DFT results

CH2NCH/Ir(111) by rev-vdW-DF2 → Bader charge on the adsorbate (net) -0.19 e, adsorption-induced work function change at a coverage of one adsorbate per 1.03 nm² -1.00 eV, upper end of the adsorbate's harmonic vibrational spectrum 3144 cm^-1